First-principles data

At the PBEsol + Boltzmann transport level, MgAu2Ga in P63/mmc (remark: the same calculation in r2SCAN missed its lab check) shows an a-axis phonon-limited resistivity at 673 K of 14.8 uOhm cm, a ρc(673 K), phonon-limited of 44.1 uOhm cm and a ρph,avg at 673 K (average over directions) of 19.1 uOhm cm.
According to r²SCAN+SOC + Boltzmann transport, CrB-type YSi (remark: the same calculation in r2SCAN missed its lab check) has an a-axis phonon-limited resistivity at 673 K of 176 uOhm cm, a b-axis phonon-limited resistivity at 673 K of 91.3 uOhm cm, a ρc(673 K), phonon-limited of 28.5 uOhm cm and a ρph,avg at 673 K (average over directions) of 58.0 uOhm cm.